Computed values

According to DFT-r2SCAN, SrCaNi8Sn4 [I422] has an absorption of a small sphere in water (400 to 700 nm) of 21 μm²/μm³ and an absorption of a small sphere in water (700 to 1350 nm) of 7.8 μm²/μm³.

At the DFT-r2SCAN level, AlPtPd6 [#123] shows a volume of 15 Å³ per atom.